Computed values

Crystal	Symmetry	Functional	Remark	Result
film of LaTe (100) on MgO (100)	-	r2SCAN+rVV10	-	closest atomic contact across the interface 2.95 Å; interface dipole Δ 0.674 eV
film of rock-salt NbN (100) on KZnF$_{3}$ (100)	-	r2SCAN+rVV10	this method failed a lab check: work of separation	ideal work of separation 1.25 J/m²
film of MgAg (100) on Sr$_{3}$As$_{4}$ (110)	-	r2SCAN+rVV10	this method failed a lab check: work of separation	ideal work of separation 1.13 J/m²
Ti$_{2}$AlN MAX phase	-	r2SCAN meta-GGA	-	formation enthalpy -1.29 eV per atom
amorphous SiO2/HfO2 with an oxide layer of 75% Ho and 25% Sc	-	r2SCAN meta-GGA	a learned potential made the glass	thickness increase 2.36 Å; formation energy per cation from the crystalline oxide 0.040 eV
Ga$_{0.6875}$In$_{0.3125}$As/Al$_{0.8125}$Ga$_{0.1875}$As$_{0.875}$Sb$_{0.125}$ heterojunction, (001) orientation, at the in-plane lattice constant of GaAs	-	HSE06+SOC	-	conduction band step from the first layer to the second layer 0.432 eV; valence band step from the second layer to the first layer 0.312 eV; theoretical band gap of the first layer 0.878 eV; theoretical band gap of the second layer 1.62 eV
Rh (111) on Y$_{2}$O$_{3}$ (110)	-	r2SCAN+rVV10 with HSE06 band edges	-	n-type SBH 2.71 eV
BAs (111)B with a PbTi$_{3}$O$_{7}$ (001) overlayer	-	r2SCAN+rVV10 with HSE06 band edges	-	valence band step from the substrate to the film -2.88 eV; conduction band step from the substrate to the film -1.35 eV
Si (110) with a Cu$_{2}$SnS$_{3}$ (010) overlayer	-	r2SCAN+rVV10 with HSE06 band edges	-	valence band step from the substrate to the film 0.114 eV; conduction band step from the substrate to the film -0.399 eV
Ba$_{3}$MgNb$_{2}$O$_{9}$ (01$\bar{1}$1) with an orthorhombic perovskite BaTiO$_{3}$ (100) overlayer	-	r2SCAN+rVV10 with HSE06 band edges	-	valence band step from the substrate to the film 0.346 eV; conduction band step from the substrate to the film -0.397 eV
film of KF (100) on Y$_{2}$MoO$_{6}$ (100)	-	r2SCAN+rVV10	-	ideal work of separation 0.975 J/m²; closest atomic contact across the interface 2.24 Å; interface dipole Δ -2.48 eV
graphite–monolayer SnS interface	-	r2SCAN+rVV10	-	unrelaxed work of separation W$_{sep}$ 0.293 J/m²; interlayer spacing at the contact 3.46 Å; work function Φ of the contact 4.53 eV; change in vacuum level upon adsorption of the 2D material 0.259 eV
CoSi (100)/AgGaSe$_{2}$ (101) interface	-	r2SCAN+rVV10 with HSE06 band edges	this method failed a lab check: a barrier's change between two metals on one substrate	n-type SBH 0.427 eV; p-type SBH 0.962 eV
Ca$_{0.5}$Ba$_{0.5}$HfO$_{3}$/SrSnO$_{3}$ heterojunction, (001) orientation, at the in-plane lattice constant of SrSnO$_{3}$	-	a dielectric-dependent hybrid+SOC	-	valence band step from the second layer to the first layer 0.162 eV; theoretical band gap of the first layer 6.00 eV; theoretical band gap of the second layer 4.28 eV
Rh2CdSi	P4/mmm	r2SCAN+rVV10	-	W$_{ad}$ on Cu(111) (r²SCAN+rVV10) 3.88 J/m²
film of Si$_{3}$Ge (112) [diamond structure (110)] on SiO$_{2}$ (101) [P4$_{3}$2$_{1}$2], fit 2	-	r2SCAN+rVV10	-	closest atomic contact across the interface 1.65 Å
film of CuAl$_{2}$ (110) on ScPt$_{3}$ (111)	-	r2SCAN+rVV10	-	ideal work of separation 3.97 J/m²; closest atomic contact across the interface 2.48 Å; work function of the film minus that of the substrate -0.412 eV
Sn on InAlAs2(001)	-	r2SCAN meta-GGA	-	interfacial energy γ 0.448 J/m²
ZrSi on top of Si (111), with H segregation	-	r2SCAN meta-GGA	-	interfacial energy γ 0.951 J/m²
Pnma IrSi(101) on P-4m2 AlInAs2(001) [zincblende (100)]	-	r2SCAN+rVV10 with HSE06 band edges	this method failed a lab check: a barrier's change between two metals on one substrate	n-type SBH 0.509 eV; p-type SBH 0.889 eV
Si (100) with a WS$_{2}$ (0001) overlayer, fit 4	-	r2SCAN+rVV10 with HSE06 band edges	-	valence band step from the substrate to the film -0.197 eV; conduction band step from the substrate to the film 0.191 eV
film of CaGeN$_{2}$ (110) on Sb$_{2}$Te$_{3}$ (0001)	-	r2SCAN+rVV10	-	ideal work of separation 0.379 J/m²; closest atomic contact across the interface 3.22 Å; interface dipole Δ -0.269 eV
In (101) on rutile-structured TiO$_{2}$ (101)	-	r2SCAN+rVV10	this method failed a lab check: a work of adhesion's change between two substrates	ideal work of separation 0.630 J/m²; adhesion work (no more than twice the surface energy of the metal) 0.630 J/m²; contact angle θ 77.3 °
TiSi (001)/LaCuO$_{2}$ (01$\bar{1}$2) interface	-	r2SCAN+rVV10 with HSE06 band edges	this method failed a lab check: a barrier's change between two metals on one substrate	n-type SBH 1.29 eV; p-type SBH 2.53 eV